First-principles data

1. CaF2 (Fm-3m, cubic), rhodium-for-calcium substitution: DFT (r2SCAN) d_NN(Rh–F) at q = +3 2.01 angstrom, displacement of Rh from the lattice site in charge state +3 0.00 angstrom, d_NN(Rh–F) at q = +2 1.99 angstrom, displacement of Rh from the lattice site in charge state +2 0.01 angstrom, d_NN(Rh–F) at q = +1 2.03 angstrom, displacement of Rh from the lattice site in charge state +1 0.00 angstrom